## CaThI4Br2 (C2)
r²SCAN+D4 results
remark: doubtful
mean electron mass: 1.86 m_e

## triclinic ZnCdSi2SbP3 (No. 1)
DFT (r2SCAN) results
mean electron mass: 0.30 m_e

## monoclinic NaKS2O5 (No. 11)
rMGGAC results
mean electron mass: 2.01 m_e

## NaLu2NbO6 (R3)
DFT (r2SCAN) results
remark: doubtful
mean electron mass: 3.06 m_e

## Ga2TeS (R3m)
r²SCAN+rVV10 results
mean electron mass: 0.20 m_e

## Pb3SnTe4 (R-3m)
r²SCAN+rVV10 results
remark: doubtful
mean electron mass: 0.15 m_e

## hexagonal TlLa2RbSe4 (No. 187)
DFT (PBEsol) results
mean electron mass: 0.89 m_e

## NaAg4Br5 (I4/mmm)
DFT (r2SCAN) results
mean electron mass: 0.24 m_e

## Sn2Hg2ZnS5 (R3m)
hybrid DFT (HSE06) results
mean electron mass: 0.84 m_e

## tetragonal Ca2SeF2 (No. 139)
HLE17 results
mean electron mass: 0.83 m_e

## cubic ScK2O6Cl (No. 225)
SCAN+rVV10 results
mean electron mass: 0.68 m_e

## orthorhombic YHSe2 (No. 31)
r²SCAN+D3(BJ) results
mean electron mass: 0.96 m_e

## rhombohedral Sc2B2AlN5 (No. 160)
EV93 results
mean electron mass: 0.46 m_e

## orthorhombic MoLuN3 (No. 40)
rev-vdW-DF2 results
mean electron mass: 1.03 m_e

## trigonal IrLiSe2 (No. 164)
DFT (r2SCAN) results
mean electron mass: 0.34 m_e

## Al5Sb3As2 (Cm)
BEEF-vdW results
mean electron mass: 0.09 m_e